Computed values

Q: What does PBEsol give for KAuCdS2 in P2/c?
A: The transverse speed of sound in a polycrystal is 1.314 km/s and the elastic Debye temperature is 149.4 K.

Task: estimate the HISS result for lutetium monogermanide in Cmcm.
Answer: transverse speed of sound in a polycrystal 2.538 km/s and elastic Debye temperature 302.8 K

Q: What does PBEsol give for AuCu3-type UIn₃?
A: The transverse speed of sound in a polycrystal is 2.168 km/s and the elastic Debye temperature is 249.5 K.
Experiment gives UIn3 (Pm-3m) a Debye temperature of 174 K (AuCu3 type, powder, 0 K, calorimetric, approximate, not corrected for antiferromagnetic contribution, low-temperature specific heat).

Q: What does r²SCAN give for CrPt₂Cd in P4/mmm (same cell size and shape as CrPt₂Ag)?
A: The transverse speed of sound in a polycrystal is 2.270 km/s and the elastic Debye temperature is 305.7 K.

Task: estimate the r²SCAN result for Co₃Pt₄Cu₅ in P3m1.
Answer: transverse speed of sound in a polycrystal 2.268 km/s and elastic Debye temperature 323.2 K

Task: estimate the PBEsol result for Ba₂PtNiSb₂ in P6̄m2.
Answer: transverse speed of sound in a polycrystal 1.790 km/s and elastic Debye temperature 196.4 K

Task: estimate the r²SCAN result for SrCaNI in P6₃mc.
Answer: transverse speed of sound in a polycrystal 2.634 km/s and elastic Debye temperature 297.8 K

Q: What does r²SCAN give for Hf₂Co₂Pt in P4/mbm?
A: The transverse speed of sound in a polycrystal is 2.142 km/s and the elastic Debye temperature is 287.1 K.

Q: What does r²SCAN give for Co₈Pt in I4/mmm (same cell size and shape as Co₈Ni)?
A: The transverse speed of sound in a polycrystal is 3.265 km/s and the elastic Debye temperature is 491.2 K.

Task: estimate the EAM (force field) result for ZrTaCoNi₃ in Cm (ordering with Cm symmetry, 42% of pairs unlike).
Answer: transverse speed of sound in a polycrystal 2.514 km/s and elastic Debye temperature 355.1 K

Q: What does r²SCAN give for Cs2CaCd2S4 in C2/m?
A: The transverse speed of sound in a polycrystal is 1.974 km/s and the elastic Debye temperature is 212.1 K.

Q: What does HSE06 give for Ni₅AuIn₂ in I4/mmm (same cell size and shape as CoNi₅In₂) (remark: doubtful: it relaxed to a cell whose proportions differ from the given one's by over 8%)?
A: The transverse speed of sound in a polycrystal is 1.959 km/s and the elastic Debye temperature is 278.3 K.